Calculated properties

Cs$_{2}$SrEuSb$_{2}$ (P$\bar{4}$m2), antimony-121 Mössbauer spectra by r2SCAN+rVV10 → isomer shift against InSb (Sb) 1.18 mm/s, quadrupole coupling (Sb) -1.79 mm/s, field gradient Vzz (Sb) 4.08 ×10²¹ V/m², field gradient's asymmetry (Sb) 0.15
Rb4FeSbCl12 (P4/mmm), 121Sb Mössbauer spectrum by r2SCAN+rVV10 → isomer shift against InSb (Sb) 4.50 mm/s, quadrupole coupling (Sb) 0.21 mm/s, field gradient Vzz (Sb) -0.47 ×10²¹ V/m², field gradient's asymmetry (Sb) 0.00
PtSbP (P2$_{1}$/c), antimony-121 Mössbauer spectra by r2SCAN → isomer shift against InSb (Sb) 0.01 mm/s, quadrupole coupling (Sb) -4.65 mm/s, field gradient Vzz (Sb) 10.6 ×10²¹ V/m², field gradient's asymmetry (Sb) 0.86
BaCo$_{4}$Sb$_{2}$O$_{12}$ (I4/m), antimony-121 Mössbauer spectra by r2SCAN → isomer shift against InSb (Sb) 6.90 mm/s, quadrupole coupling (Sb) 2.32 mm/s, field gradient Vzz (Sb) -5.29 ×10²¹ V/m², field gradient's asymmetry (Sb) 0.95
FrSbO$_{3}$ (R$\bar{3}$), antimony-121 Mössbauer spectra by r2SCAN+rVV10 → isomer shift against InSb (Sb) 7.77 mm/s, quadrupole coupling (Sb) -0.87 mm/s, field gradient Vzz (Sb) 1.98 ×10²¹ V/m², field gradient's asymmetry (Sb) 0.00
Ga$_{2}$SbS$_{4}$ (P4/nnc), antimony-121 Mössbauer spectra by r2SCAN → isomer shift against InSb (Sb) -6.84 mm/s, quadrupole coupling (Sb) 17.48 mm/s, field gradient Vzz (Sb) -39.9 ×10²¹ V/m², field gradient's asymmetry (Sb) 0.00
HfSbSe$_{4}$ (C2/m), antimony-121 Mössbauer spectra by r2SCAN+rVV10 → isomer shift against InSb (Sb) -3.38 mm/s, quadrupole coupling (Sb) -1.95 mm/s, field gradient Vzz (Sb) 4.46 ×10²¹ V/m², field gradient's asymmetry (Sb) 0.20
Hf$_{3}$Ti$_{2}$Sb$_{3}$ (P6$_{3}$/mcm), antimony-121 Mössbauer spectra by r2SCAN → isomer shift against InSb (Sb) 2.26 mm/s, quadrupole coupling (Sb) -4.93 mm/s, field gradient Vzz (Sb) 11.3 ×10²¹ V/m², field gradient's asymmetry (Sb) 0.83
Cu10Mn2Sb4S13 (I-42m), 121Sb Mössbauer spectrum by r2SCAN → isomer shift against InSb (Sb) -2.69 mm/s, quadrupole coupling (Sb) 11.13 mm/s, field gradient Vzz (Sb) -25.4 ×10²¹ V/m², field gradient's asymmetry (Sb) 0.27
Rb$_{2}$Ba$_{3}$Cu$_{2}$Sb$_{2}$S$_{10}$ (C2/m), antimony-121 Mössbauer spectra by r2SCAN+rVV10 → isomer shift against InSb (Sb) -2.39 mm/s, quadrupole coupling (Sb) 11.94 mm/s, field gradient Vzz (Sb) -27.2 ×10²¹ V/m², field gradient's asymmetry (Sb) 0.05
AgIn$_{2}$SbO$_{6}$ (R3), antimony-121 Mössbauer spectra by r2SCAN → isomer shift against InSb (Sb) 7.44 mm/s, quadrupole coupling (Sb) -0.72 mm/s, field gradient Vzz (Sb) 1.65 ×10²¹ V/m², field gradient's asymmetry (Sb) 0.00
Sc$_{2}$GaSb (Cmcm), antimony-121 Mössbauer spectra by r2SCAN → isomer shift against InSb (Sb) 1.23 mm/s, quadrupole coupling (Sb) 0.92 mm/s, field gradient Vzz (Sb) -2.10 ×10²¹ V/m², field gradient's asymmetry (Sb) 0.50
Cs$_{5}$SbS$_{4}$Br$_{2}$ (Amm2), antimony-121 Mössbauer spectra by r2SCAN+rVV10 → isomer shift against InSb (Sb) 2.96 mm/s, quadrupole coupling (Sb) -0.48 mm/s, field gradient Vzz (Sb) 1.10 ×10²¹ V/m², field gradient's asymmetry (Sb) 0.83
Pd$_{6}$AuSb (P4/mmm), antimony-121 Mössbauer spectra by r2SCAN → isomer shift against InSb (Sb) 0.92 mm/s, quadrupole coupling (Sb) 0.20 mm/s, field gradient Vzz (Sb) -0.46 ×10²¹ V/m², field gradient's asymmetry (Sb) 0.00
La$_{3}$CSb (P6$_{3}$/mmc), antimony-121 Mössbauer spectra by r2SCAN+rVV10 → isomer shift against InSb (Sb) 1.38 mm/s, quadrupole coupling (Sb) -1.76 mm/s, field gradient Vzz (Sb) 4.01 ×10²¹ V/m², field gradient's asymmetry (Sb) 0.00
LaHfSbO$_{6}$ (P$\bar{3}$1c), antimony-121 Mössbauer spectra by r2SCAN → isomer shift against InSb (Sb) 8.22 mm/s, quadrupole coupling (Sb) -0.78 mm/s, field gradient Vzz (Sb) 1.78 ×10²¹ V/m², field gradient's asymmetry (Sb) 0.00